formula  symmetry  method  bulk modulus [GPa]
Tl3SbSe3  R3m  PET-OMAD-S (machine-learned potential)  23
Cu3 Li5  P4/mmm  PET-OMAD-S (machine-learned potential)  35